Calculated properties

iodine bromide (IBr) (No. 63) by optB86b-vdW (remark: doubtful: it relaxed to a cell whose proportions differ from the given one's by over 8%) -> average volume per atom 36.1 A^3/atom
magnesium nickel arsenide Mg2Ni3As (No. 166) by optB88-vdW -> average volume per atom 13.8 A^3/atom